Formula & Symmetry & Method & Remark & Result \\
\hline
K$_2$Y$_4$Cu$_4$Se$_9$ & C2/m, No. 12 & r²SCAN & - & energy separation between the two highest valence bands 0.02 eV \\
ErCuW$_2$O$_8$ & P-1, No. 2 & r2SCAN shifted to the HSE06 gap & 4f levels left out & calculated offset of the absorption onset above the band gap 0.20 eV; absorption threshold for vertical transitions at α = 10 μm⁻¹ 3.03 eV; optical absorption coefficient for vertical transitions at a wavelength of 589 nm 0.00 per μm; ideal solar cell efficiency for a 0.5 μm thick absorber with direct absorption only 10.1 % \\
C$_{22}$H$_{42}$ & P-1, No. 2 & r2SCAN+rVV10 & - & shear elastic modulus 6.3 GPa; modulus of elasticity in tension 15.9 GPa; Poisson ratio 0.26; volumetric mass density 1.07 g cm⁻³; inverse volume compressibility 10.2 GPa; universal anisotropy factor A$_U$ 1.4 \\
La$_5$Pd$_2$Pt$_5$ & C2/m, No. 12 & r²SCAN & - & average imaginary part of the interband relative permittivity (800–2500 nm) 30 \\
Fe3Al2B2 & P2/m & r²SCAN & - & ρλ along the worst axis 53.4 ×10⁻¹⁶ Ω m² \\
Li$_2$CoCrO$_4$ & P2/m, No. 10 & r2SCAN+U & - & electric field gradient V$_{zz}$ at Co 0.73 ×10²¹ V/m²; η$_Q$(Co) 0.74; magnitude of e²qQ/h at the Co site 7.38 MHz; highest ν$_{NQR}$(Co) 1.49 MHz; electric field gradient V$_{zz}$ at Cr 1.03 ×10²¹ V/m²; η$_Q$(Cr) 0.82 \\
LaPtSbO$_6$ & P312, No. 149 & r²SCAN & - & ratio of bulk modulus to shear modulus 2.78; speed of longitudinal sound waves 5.52 km s⁻¹; transverse sound velocity 2.72 km s⁻¹; average elastic wave velocity v$_m$ 3.05 km s⁻¹; Debye temperature 378 K; minimum lattice thermal conductivity 1.1 W m⁻¹ K⁻¹ \\
Ca2AgGa2 & C2/m & r²SCAN & - & shortest Ga–Ga bond length 2.50 Å; d$_{NN}$(Ag–Ga) 2.65 Å; d$_{NN}$(Ca–Ga) 3.13 Å; d$_{NN}$(Ca–Ag) 3.15 Å \\
Sc3Zr2 & R-3m & r²SCAN & - & 3d orbital population per Sc atom (occupied states) 1.8; barycentre of the filled part of the Sc 3d band referenced to the Fermi energy -0.99 eV; 4d orbital population per Zr atom (occupied states) 3.2; barycentre of the filled part of the Zr 4d band referenced to the Fermi energy -1.21 eV \\
TaNiP & P2$_1$/m, No. 11 & r²SCAN & - & ρλ along the worst axis 27.1 ×10⁻¹⁶ Ω m² \\
RbKSeO$_3$ & P-3m1, No. 164 & r²SCAN & - & 2p orbital population per O atom (occupied states) 5.0; O 2p-band center vs. VBM (occupied states) -1.97 eV \\
SrIrZnSn$_2$ & P4/nmm, No. 129 & r²SCAN & - & interband contribution to ε$_2$ at 0.5 eV 54; interband contribution to ε$_2$ at 0.75 eV 29; interband contribution to ε$_2$ at 1 eV 24; interband contribution to ε$_2$ at 1.25 eV 20; interband contribution to ε$_2$ at 1.5 eV 16; interband contribution to ε$_2$ at 2 eV 21 \\
Y$_6$SbTe$_3$Se$_2$ & C2/m, No. 12 & r2SCAN+rVV10 & - & mean net atomic charge of Y from Bader analysis 1.66 e; mean net atomic charge of Sb from Bader analysis -1.96 e; mean net atomic charge of Te from Bader analysis -1.49 e; mean net atomic charge of Se from Bader analysis -1.76 e \\
Ga$_2$BiSb & I-42d, No. 122 & r2SCAN+rVV10 & - & R(450 nm) 40 %; R(550 nm) 40 %; R(633 nm) 46 %; R(650 nm) 46 % \\
TiWMnFe & F-43m, No. 216 & r²SCAN & - & 3d orbital population per Ti atom (occupied states) 2.9; barycentre of the filled part of the Ti 3d band referenced to the Fermi energy -2.41 eV; 5d orbital population per W atom (occupied states) 5.0; barycentre of the filled part of the W 5d band referenced to the Fermi energy -3.11 eV; 3d orbital population per Mn atom (occupied states) 6.0; barycentre of the filled part of the Mn 3d band referenced to the Fermi energy -2.03 eV \\
Ra$_3$CeInS$_6$ & R-3c, No. 167 & r2SCAN+rVV10 & - & magnetic moment 0.00 μ_B/atom \\
RbCoFe2Br8 & P1 & r2SCAN+U+rVV10 & - & magnetic moment 0.50 μ_B/atom \\
MgSeO$_3$·6H$_2$O & R3, No. 146 & r2SCAN+rVV10 & - & d$_{NN}$(H–O) 0.98 Å; d$_{NN}$(Se–O) 1.71 Å; d$_{NN}$(Mg–O) 2.05 Å \\
Rb$_2$AgCaBr$_6$ & P4/mmm, No. 123 & r2SCAN+rVV10 & - & d$_{NN}$(Ag–Br) 2.64 Å; d$_{NN}$(Ca–Br) 2.75 Å; d$_{NN}$(Rb–Br) 3.78 Å \\
SrFeOSe & Cmc2$_1$, No. 36 & r²SCAN & - & average spin moment per Fe atom including induced moments 4 μB \\
Rb4Cu3HgF12 & Im-3m & r²SCAN & - & N(E$_F$) including spin-orbit coupling 0.17 per eV per atom \\
VCrFeAl & F-43m, No. 216 & r²SCAN & metallic, and in good metals electrons carry most of the heat & ratio of bulk modulus to shear modulus 1.56; speed of longitudinal sound waves 6.97 km s⁻¹; transverse sound velocity 4.09 km s⁻¹; average elastic wave velocity v$_m$ 4.54 km s⁻¹; Debye temperature 583 K; minimum lattice thermal conductivity 1.6 W m⁻¹ K⁻¹ \\
PrPtF$_7$ & P2$_1$/c, No. 14 & r²SCAN & 4f levels left out & hull distance 0.0 meV per atom; volumetric mass density 5.63 g cm⁻³; formation energy E$_f$ calculated with spin–orbit coupling (SOC) -2.829 eV/atom \\
AuGeSi & Amm2, No. 38 & r²SCAN & - & real part of the dielectric constant at a wavelength of 633 nm 11; imaginary part of the dielectric function at 633 nm 12 \\